formula; symmetry; case; functional; Mn-O distance (in the most stable configuration found) [Å]
copper dialuminide; #140; Mn-O pair (Mn on Cu's site and interstitial O), theta phase, supercell of 96 atoms when defect-free; r2SCAN; 3.84